| Formula | Case | Theory | Shortest Cl(adsorbate)-Ir(surface) bond length [Å] |
|---|---|---|---|
| Cl(ads) on bare Ir(111), atomic adsorption | coverage 0.98 per nm² | rev-vdW-DF2 | 2.49 |